Computed values

A Ge atom (bonded to 3 O at 1.76 Å and 1 Ge at 2.42 Å; 0.3 Å into the amorphous GeO2 from the interface) in a stack of GeO2 on Ge(001) was studied in PBEsol ΔSCF on HSE06 geometries (remark: atoms' shifts narrowly missed their lab check; one small model of the interface; includes this model's interface dipole), where its Ge 2p core-level shift with respect to the mean binding energy in the germanium interior equals 1.16 eV, its initial-state shift ΔE_B of the Ge 2p level relative to its mean in the interior of the germanium equals 0.09 eV and its final-state screening component of the Ge 2p XPS shift from the mean line in the bulk-like region of the Ge equals 1.07 eV.
Ge on Al's site next to Zr on Al's site in alpha-Al2O3 (space group R-3c) (charge 0, atom: Ge with 3 O at 1.87 Å, part of the defect) was studied in PBEsol ΔSCF on r²SCAN geometries (remark: such values missed their lab check), where its ΔE_B(Ge 2p) relative to Ge_Al (q = +1) equals -2.10 eV.